Calculated properties

With LDA, we obtain for NiBrI (space group R3m) (+2% biaxial strain in the (0001) plane) a net magnetization of 0.00 μB per atom. With HSE06, we obtain for a two-dimensional (2D) nanosheet of WSTe (remark: doubtful) an ionisation energy of 4.65 eV.